DFT results

- MgO2Zn (P4/mmm), (110)-oriented surface, 6.4 Å film: rigid-ion Morse (force field) γ_surf 1.05 J/m^2